DFT results

formula & symmetry & functional & shear modulus [GPa] & Young's modulus [GPa] & Poisson ratio & density [g/cm³] & hydrostatic bulk modulus [GPa] & universal anisotropy index \\
\hline
SnN2Se2 & C2/m & r2SCAN+rVV10 & 11.2 & 27.8 & 0.24 & 4.10 & 11.1 & 8.8 \\
PbCuY & P6_3mc & r²SCAN & 51.0 & 125 & 0.23 & 8.89 & 76.0 & 0.15 \\
BaSrHfO4 & I4mm & r²SCAN & 60.5 & 156 & 0.29 & 6.94 & 125 & 0.75 \\
Zn3In2Se6 & R3 & r2SCAN+rVV10 & 22.5 & 58.2 & 0.29 & 5.39 & 46.3 & 0.33 \\
Ti3Zr3SiAs2 & P-62m & r²SCAN & 90.4 & 225 & 0.24 & 6.24 & 146 & 0.07 \\
CaBaB12 & Fm-3m & r²SCAN & 120 & 285 & 0.19 & 3.43 & 153 & 1.0 \\
RuFeCaP2 & I-4m2 & r²SCAN & 79.8 & 188 & 0.18 & 5.61 & 77.5 & 1.6 \\
NaClO2F2 & Cmcm & r²SCAN & 9.5 & 25.3 & 0.33 & 2.36 & 20.8 & 3.4 \\
AlAu2CuTe4 & I-42m & r2SCAN+rVV10 & 13.3 & 37.2 & 0.40 & 7.33 & 61.9 & 1.9 \\
SnAl3In2Sr5 & P-6m2 & r²SCAN & 21.4 & 54.0 & 0.26 & 4.36 & 37.5 & 0.00 \\
Zr4GeP & P4/mcc & r²SCAN & 95.9 & 232 & 0.21 & 6.74 & 134 & 0.10 \\
AgSrO2 & P4/mmm & r²SCAN & 53.1 & 136 & 0.28 & 6.37 & 96.0 & 2.0 \\
Ti4TaRh5 & P4/mmm & r²SCAN & 69.1 & 187 & 0.35 & 9.88 & 212 & 0.28 \\
Ta6LiO15 & Pmc2_1 & r²SCAN & 81.1 & 211 & 0.30 & 7.57 & 177 & 2.0 \\
AlCa2F8 & C2/m & r²SCAN & 28.3 & 75.1 & 0.33 & 3.11 & 68.4 & 6.9 \\
InTiHfN & P-3m1 & r²SCAN & 100 & 246 & 0.23 & 9.46 & 151 & 0.02 \\
C3H9Cl4SSb & C2/c & r2SCAN+rVV10 & 6.5 & 16.8 & 0.30 & 2.21 & 14.0 & 1.2 \\
HfRh4Zn2Sn & P4/mmm & r²SCAN & 69.2 & 186 & 0.34 & 11.6 & 196 & 1.6 \\
IrNi2Ge & P4/mmm & r²SCAN & 109 & 283 & 0.30 & 12.9 & 237 & 0.21 \\
Y9Mg5Pt4 & P4/mmm & r²SCAN & 26.7 & 69.5 & 0.30 & 6.19 & 58.7 & 0.94 \\
MgLa2CaN & P4/mmm & r2SCAN+rVV10 & 33.9 & 84.3 & 0.24 & 4.43 & 53.5 & 0.22 \\
Al7Pt4Y3 & C2/m & r²SCAN & 51.7 & 136 & 0.32 & 8.04 & 122 & 0.39 \\
K7NbS6O24 & R-3 & r²SCAN & 14.8 & 37.4 & 0.27 & 2.52 & 26.7 & 0.98 \\
Al7Au3Lu & R-3c & r²SCAN & 66.8 & 168 & 0.26 & 8.18 & 115 & 0.23 \\